formula & space group & case & theory & result \\
\hline
MoSnO4 & P213 & -1.5% biaxial strain in the (001) plane & r2SCAN meta-GGA & energy difference ΔE with respect to the unstrained lattice 1.265 meV atom⁻¹; mean in-plane stress (negative in compression) -0.840 GPa \\
ZnMgGeS$_4$ & I$\bar{4}$, tetragonal & +2.4% uniaxial strain along [110] & r2SCAN meta-GGA & energy difference ΔE with respect to the unstrained lattice 2.509 meV atom⁻¹; σ$_{uniaxial}$ (tensile > 0) 1.521 GPa \\
Ga$_2$BP$_3$ & Cmc2$_1$, orthorhombic & -1.5% uniaxial strain along [010] & DFT (PBEsol) & energy difference ΔE with respect to the unstrained lattice 2.325 meV atom⁻¹; σ$_{uniaxial}$ (tensile > 0) -2.966 GPa \\
AlAgMg$_2$Se$_4$ & I$\bar{4}$2m, tetragonal & +2.4% biaxial strain in the (001) plane & PET-OMAD-S (machine-learned potential) & energy difference ΔE with respect to the unstrained lattice 3.896 meV atom⁻¹; mean in-plane stress (negative in compression) 0.998 GPa \\
Zn$_3$S$_2$Se & P3m1, trigonal & -1.5% biaxial strain in the (0001) plane & Stillinger-Weber (force field) & energy difference ΔE with respect to the unstrained lattice 3.958 meV atom⁻¹; mean in-plane stress (negative in compression) -2.101 GPa \\
ZrSn3S7Se & P3m1 & +2.25% shear strain between [11-20] and [1-100] & DFT-LDA & energy difference ΔE with respect to the unstrained lattice 1.756 meV atom⁻¹; shear stress σ$_s$ 1.150 GPa \\
CsAuCdSe2 & Cmme & +1.5% biaxial strain in the (001) plane & r2SCAN meta-GGA & energy difference ΔE with respect to the unstrained lattice 1.002 meV atom⁻¹; mean in-plane stress (negative in compression) 0.332 GPa \\
cadmoselite (CdSe) & - & +1.5% uniaxial strain along [11-20], other dimensions held & r2SCAN meta-GGA & energy difference ΔE with respect to the unstrained lattice 1.459 meV atom⁻¹; σ$_{uniaxial}$ (tensile > 0) 1.067 GPa \\